Simulation summary

DFT-r2SCAN run on Mo2GaC [C2/m] finished: mean distance between the molybdenum site and the 3 closest atoms = 2.105 Å